We ran r2SCAN meta-GGA on the (11-20) surface of RaPbTeO6 [P312] (11.0 Å film) (remark: doubtful: the cell isn't fully relaxed) and found that its surface energy σ is 0.90 J/m². We ran DFT (PBEsol) on Sc<sub>2</sub>PdAg (1 1 0) [P4/mmm] (7.0 Å film) and found that its surface energy σ is 1.29 J/m². We ran PET-OMat-S (machine-learned potential) on the (11-20) surface of HfZrN2 [P63/mmc] (6.3 Å film) and found that its surface energy σ is 1.98 J/m². When the (001) surface of HfCoSi [Pnma] (3.5 Å film) is calculated with DFT-LDA (remark: doubtful: it includes the strain energy of another functional's geometry), the surface energy σ is 2.77 J/m².